Computed values

CaO10P2V2 (space group Fdd2) / r2SCAN+U / C44 69.3 GPa / C55 99.1 GPa / C66 79.5 GPa
Rh2InAl (space group P4/mmm) / DFT-r2SCAN / C11 321 GPa / C12 94.0 GPa / C13 158 GPa / C33 242 GPa / C44 98.7 GPa / C66 83.4 GPa
C3CrNbSc2 (space group Cmcm) / DFT-r2SCAN / C11 433 GPa / C12 131 GPa / C13 85.1 GPa / C22 295 GPa / C23 72.0 GPa / C33 401 GPa
Ba2CaCu2 (space group P4/mbm) / DFT-r2SCAN / C11 27.6 GPa / C12 16.4 GPa / C13 17.0 GPa / C33 36.3 GPa / C44 14.4 GPa / C66 13.6 GPa
C28H28N4O2S2 (space group P-1) / r2SCAN+rVV10 / C45 -3.6 GPa / C46 0.1 GPa / C56 -0.1 GPa
SrRh3Ga2 (space group P6/mmm) / DFT-r2SCAN / C11 203 GPa / C12 67.4 GPa / C13 111 GPa / C33 238 GPa / C44 73.7 GPa
La3IrBiO (space group P21/m) / r2SCAN+rVV10 / C44 28.0 GPa / C55 19.7 GPa / C66 33.4 GPa / C15 0.2 GPa / C25 0.3 GPa / C35 -3.9 GPa
AgAsO3 (space group R-3) / DFT-r2SCAN / C11 258 GPa / C12 113 GPa / C13 66.4 GPa / C33 179 GPa / C44 8.6 GPa / C14 8.7 GPa
Na2H2P2O7·6H2O (space group C2/c) / r2SCAN+rVV10 / C46 3.4 GPa
Cu3SbTe4 (space group I-42m) / r2SCAN+rVV10 / C11 76.2 GPa / C12 48.6 GPa / C13 47.4 GPa / C33 74.4 GPa / C44 28.5 GPa / C66 26.1 GPa
Co24Mn5 (space group I-43m) / DFT-r2SCAN / C11 306 GPa / C12 135 GPa / C44 60.0 GPa
Cr3(PO4)2 (chromium(II) phosphate) (space group P-1) / r2SCAN+U / C44 41.3 GPa / C55 36.5 GPa / C66 78.9 GPa / C14 -10.9 GPa / C15 29.9 GPa / C16 -32.1 GPa